Computed values

r2SCAN+SOC gives the (110) surface of BaCuAs [I41md] (7.8 Å film) (remark: doubtful: it includes the strain energy of another functional's geometry) a specific surface energy of 0.62 J/m^2.
hybrid DFT (HSE06) predicts that the (010) face of Ga2AlLi3O6 [Cm] (9.2 Å film) has a specific surface energy of 0.77 J/m^2.
LAK gives the (100) face of Hg2MgTe3 [Imm2] (9.2 Å film) (remark: doubtful: it includes the strain energy of another functional's geometry) a specific surface energy of 0.22 J/m^2.
optB88-vdW gives the (110) face of RuWTi2 [P4/mmm] (10.9 Å film) (remark: doubtful: it includes the strain energy of another functional's geometry) a specific surface energy of 2.77 J/m^2.
r2SCAN+rVV10 gives the (010) surface of ScCoP [Pnma] (7.4 Å film) a specific surface energy of 2.40 J/m^2.
PBEsol+SOC gives the (100) face of Co2YP2 [P4/nmm] (3.9 Å film) (remark: doubtful: it includes the strain energy of another functional's geometry) a specific surface energy of 1.64 J/m^2.
DFT (r2SCAN) predicts that the (100) surface of BaRu2Ge2 [Fddd] (9.5 Å film) has a specific surface energy of 1.39 J/m^2.
DFT-PBEsol predicts that the (11-20) face of Al2LaBaGe2 [P-3m1] (6.4 Å film) has a specific surface energy of 0.98 J/m^2.
rigid-ion Morse (force field) gives the (001) face of MgSi2O5 [Cmcm] (9.6 Å film) a specific surface energy of 1.07 J/m^2.
DFT (r2SCAN) gives the (110) face of Mo4V5 [I4/mmm] (19.3 Å film) a specific surface energy of 2.85 J/m^2.
EAM (force field) predicts that the (100) face of W4TaTi [Cmmm] (6.7 Å film) has a specific surface energy of 2.17 J/m^2.
PET-MAD-S 1.6 (machine-learned potential) predicts that the (11-20) face of AuBa2Si [R3m] (8.9 Å film) has a specific surface energy of 0.54 J/m^2.
PET-OMat-S (machine-learned potential) gives the (110) face of AlLa5Mg4 [P4/mmm] (10.9 Å film) a specific surface energy of 0.68 J/m^2.
r2SCAN+SOC gives the (11-20) face of Cu3Ir [R-3m] (3.9 Å film) (remark: doubtful: it includes the strain energy of another functional's geometry) a specific surface energy of 2.21 J/m^2.
r2SCAN+SOC predicts that the (110) face of AuPt2 [I4/mmm] (5.9 Å film) (remark: doubtful: it includes the strain energy of another functional's geometry) has a specific surface energy of 1.78 J/m^2.
MACE-MPA-0 (machine-learned potential) gives the (100) face of Ni5Pd2Co2 [C2/m] (10.2 Å film) a specific surface energy of 2.68 J/m^2.
DFT (r2SCAN) predicts that the (100) face of BiPt2Y2 [P4/mbm] (15.8 Å film) has a specific surface energy of 1.21 J/m^2.
vdW-DF2 gives the (11-20) face of ScFrSe2 [P63/mmc] (6.0 Å film) (remark: doubtful: it includes the strain energy of another functional's geometry) a specific surface energy of 0.37 J/m^2.
r2SCAN+SOC predicts that the (11-20) face of diyttrium carbide [P-3m1] (5.3 Å film) (remark: doubtful: it includes the strain energy of another functional's geometry) has a specific surface energy of 1.34 J/m^2.
hybrid DFT (HSE06) predicts that the (010) surface of KTl2Br3 [Immm] (13.1 Å film) has a specific surface energy of 0.08 J/m^2.
DFT (r2SCAN) gives the (110) face of Hf2C [Fd-3m] (8.1 Å film) a specific surface energy of 3.05 J/m^2.
DFT-PBEsol predicts that the (001) face of CoGeTe [Pbca] (11.0 Å film) has a specific surface energy of 0.92 J/m^2.
PET-OMat-S (machine-learned potential) predicts that the (101) surface of Hf3Zn2 [P4/mmm] (9.5 Å film) has a specific surface energy of 1.70 J/m^2.
DFT (r2SCAN) gives the (100) face of ordered Cd0.5Hg0.5S [P-4m2] (18.6 Å film) a specific surface energy of 0.35 J/m^2.
DFT (r2SCAN) gives the (110) face of ordered InP0.5As0.5 [P4/mmm] (11.1 Å film) a specific surface energy of 0.39 J/m^2.
DFT-PBEsol gives the (110) face of ZnZr4Hf [P4/mmm] (8.9 Å film) a specific surface energy of 1.68 J/m^2.
DFT (r2SCAN) gives the (010) face of MoW2Ta [Immm] (4.5 Å film) a specific surface energy of 3.20 J/m^2.
SG4 gives the (001) surface of NbNiAs [Pnma] (10.8 Å film) (remark: doubtful: it includes the strain energy of another functional's geometry) a specific surface energy of 2.14 J/m^2.
SevenNet-l3i5 (machine-learned potential) predicts that the (11-20) face of Ni2PtSi3 [R3m] (3.7 Å film) (remark: doubtful: the cells may differ in a second way, such as a distortion that only some of them made, so their differences needn't come from the stated change) has a specific surface energy of 1.20 J/m^2.
PET-OMat-S (machine-learned potential) predicts that the (10-10) face of Co5Ir [P-62m] (11.3 Å film) has a specific surface energy of 2.49 J/m^2.
HISS gives the (100) face of Ag2MgGeSe4 [I-4] (11.9 Å film) (remark: doubtful: it includes the strain energy of another functional's geometry) a specific surface energy of 0.58 J/m^2.
DFT (r2SCAN) predicts that the (100) face of InNi8 [I4/mmm] (7.6 Å film) has a specific surface energy of 2.30 J/m^2.